With r2SCAN on r2SCAN+rVV10 geometries, we obtain for the reaction Ti-O + H2O → Ti-OH + H-O of one molecule with one Ti-O bond in SrTiO3 with an amorphous structure (lowest among the bonds of this kind examined) (remark: the same calculation in r2SCAN+rVV10 missed its lab check on reaction energies; a learned potential made the glass; the search is unsure in glasses with a metal; the attacked bond doesn't fully break) an energy of reaction from the separated gas molecule and glass, negative when energetically favored of -1.14 eV. Calculations on the elementary step AlHCl2* → AlHCl* + Cl* at the Al/Ni-terminated (110) surface of NiAl with optB88-vdW//rev-vdW-DF2 (remark: this method puts whole depositions too far uphill) yield a ΔEr (each adsorbed species calculated separately) of 0.51 eV. With r2SCAN+rVV10//rev-vdW-DF2, we obtain for the reaction SiClCH3* → CH3* + SiCl* on Ir(111) (remark: not checked against measurements) a ΔEr (each adsorbed species calculated separately) of -0.03 eV. Calculations on the reaction Mo(N(CH3)2)4* → Mo(CH3NCH2)(N(CH3)2)3* + H* on Mo(110) with r2SCAN+rVV10//rev-vdW-DF2 (remark: this method puts whole depositions too far uphill) yield a ΔEr (each adsorbed species calculated separately) of -1.30 eV.